Simulation summary

At the r2SCAN level, one impact of a neutral 5 eV Cl atom on rearranged form of bare β-Si3N4(0001) (incident along the normal, aimed at a point 0.1 Å from the highest Si atom, on a line that passes 0.10 Å from Si 0.6 Å below the top and 1.66 Å from N at the top, slab at 0 K) (remark: not checked against measurements; one trajectory, not a mean) shows a net energy change after the Cl impact: relaxed slab with the Cl plus whatever left it at rest, minus pristine slab plus free Cl of -1.34 eV.
At the RPBE on r2SCAN geometries level, one impact of a neutral 50 eV Ar atom on aminated monoclinic HfO2(001), with 3.8 bridging NH2 and 3.8 bridging OH per nm², after adding 3.8 HF per nm² (incident along the normal, on a line that passes 0.12 Å from F 0.3 Å above the top and 1.94 Å from Hf 0.8 Å below the top, slab at 0 K) (remark: not checked against measurements; one trajectory, not a mean) shows a post-impact energy of the relaxed slab and all species leaving it, kinetic energy excluded, with respect to the original slab and the isolated projectile of 2.83 eV.
At the r2SCAN level, one impact of a neutral 25 eV F atom on clean Si(100) surface with the p(2×2) buckled-dimer reconstruction (incident along the normal, aimed at a point 0.1 Å from the highest Si atom, on a line that passes 0.10 Å from Si at the top and 1.82 Å from Si 1.4 Å below the top, slab at 0 K) (remark: not checked against measurements; the pseudopotentials make the closest collision's repulsion too low; the slab is thin for this impact; an atom too slow to escape was removed all the same; not converged with the k-mesh; one trajectory, not a mean) shows a post-impact energy of the relaxed slab and all species leaving it, kinetic energy excluded, with respect to the original slab and the isolated projectile of 5.65 eV.
At the RPBE on r2SCAN geometries level, one impact of a neutral 35 eV Ar atom on single-layer WSe$_2$ (incident along the normal, aimed at a point 0.1 Å from the highest atom, which is Se, on a line that passes 0.10 Å from Se at the top and 1.81 Å from W 1.7 Å below the top, slab at 0 K) (remark: not checked against measurements; one trajectory, not a mean) shows a post-impact energy of the relaxed slab and all species leaving it, kinetic energy excluded, with respect to the original slab and the isolated projectile of 4.52 eV.
At the RPBE on r2SCAN geometries level, one impact of a neutral 25 eV Ar atom on 4H-SiC(0001) with one H on each top Si atom (incident along the normal, aimed at a point 0.1 Å from the highest Si atom, on a line that passes 0.10 Å from H 1.5 Å above the top and 0.10 Å from Si at the top, slab at 0 K) (remark: not checked against measurements; one trajectory, not a mean) shows a post-impact energy of the relaxed slab and all species leaving it, kinetic energy excluded, with respect to the original slab and the isolated projectile of 3.72 eV.